Calculated properties

When trigonal ZrTa2C3 (space group No. 164) is calculated with DFT (LDA), the average DOS within approximately ±0.2 eV of the Fermi level is 0.292 states/eV per atom. We ran DFT (LDA) on RuAl (space group P213) (on the lattice of PtAl) and found that its average DOS within approximately ±0.2 eV of the Fermi level is 0.820 states/eV per atom. We ran DFT (PBEsol) on rhombohedral LuPO3 (space group No. 167) (lattice parameters set to LuBO3 values) and found that its average DOS within approximately ±0.2 eV of the Fermi level is 0.655 states/eV per atom. When TiTaC2 (space group P4/mmm) is calculated with PET-OMAD-S (machine-learned potential) (remark: without LO-TO splitting), the highest optical phonon frequency at Γ is 654 1/cm.